{"compound": "S4SnY6", "space_group": "Cmcm, orthorhombic", "method": "r2SCAN", "formation energy per atom [eV/atom]": -1.9}
{"compound": "Na8Sr", "space_group": "I4/mmm", "method": "r2SCAN", "formation energy per atom [eV/atom]": 0.0}
{"compound": "AlGaInSb3", "space_group": "Imm2, orthorhombic", "method": "r2SCAN+rVV10", "formation energy per atom [eV/atom]": -0.2}
{"compound": "AsIn2Se", "space_group": "P4/mmm, tetragonal", "method": "r2SCAN+rVV10", "formation energy per atom [eV/atom]": -0.4}
{"compound": "CdLi2O4Ti", "space_group": "P4122, tetragonal", "method": "r2SCAN", "formation energy per atom [eV/atom]": -2.4}
{"compound": "CdInSbTe", "space_group": "Pmn21", "method": "r2SCAN+rVV10", "formation energy per atom [eV/atom]": -0.3}
{"compound": "FeGe2LaMn", "space_group": "I-4m2, tetragonal", "method": "r2SCAN", "formation energy per atom [eV/atom]": -0.5}
{"compound": "BiCa2CrO6", "space_group": "Cmc21, orthorhombic", "method": "r2SCAN", "formation energy per atom [eV/atom]": -2.4}
{"compound": "ordered Ga0.5Al0.5N", "space_group": "Pna21, orthorhombic", "method": "r2SCANh", "formation energy per atom [eV/atom]": -1.2}
{"compound": "LiSrP", "space_group": "P63/mmc", "method": "r2SCAN", "formation energy per atom [eV/atom]": -1.2}
{"compound": "Y15AuSi16", "space_group": "Cmm2", "method": "r2SCAN", "formation energy per atom [eV/atom]": -0.8}
{"compound": "BaPt5", "space_group": "P6/mmm, hexagonal", "method": "r2SCAN", "formation energy per atom [eV/atom]": -0.6}
{"compound": "β-Al2Ca3N4", "method": "r2SCAN+rVV10", "formation energy per atom [eV/atom]": -1.4}
{"compound": "MoNiP", "space_group": "P-62m", "method": "r2SCAN", "formation energy per atom [eV/atom]": -0.6}
{"compound": "Tm5Pt4", "space_group": "Pnma", "method": "r2SCAN", "formation energy per atom [eV/atom]": -1.3}
{"compound": "Cu2GaS3", "space_group": "Cc", "method": "HSE06", "formation energy per atom [eV/atom]": -0.5}
{"compound": "As2Rb2Si", "space_group": "Ibam, orthorhombic", "method": "r2SCAN", "formation energy per atom [eV/atom]": -0.6}
{"compound": "O4SbSc", "space_group": "Cmmm, orthorhombic", "method": "r2SCAN", "formation energy per atom [eV/atom]": -2.6}
{"compound": "Lu15O16ScSe8", "space_group": "Cm, monoclinic", "method": "r2SCANh", "formation energy per atom [eV/atom]": -3.4}
{"compound": "CaFe2I8", "space_group": "P-3m1, trigonal", "method": "r2SCAN", "formation energy per atom [eV/atom]": -0.7}
{"compound": "CuPO3", "space_group": "R-3", "method": "r2SCAN", "formation energy per atom [eV/atom]": -1.7}
{"compound": "BiCaRb", "space_group": "P4/nmm, tetragonal", "method": "r2SCAN+rVV10", "formation energy per atom [eV/atom]": -0.9}
{"compound": "Mg5Rh2", "space_group": "P63/mmc, hexagonal", "method": "revTPSS", "formation energy per atom [eV/atom]": -0.3}
{"compound": "Nb7O48Pb16SbTi4Zn4", "space_group": "Cm, monoclinic", "method": "r2SCAN", "formation energy per atom [eV/atom]": -2.2}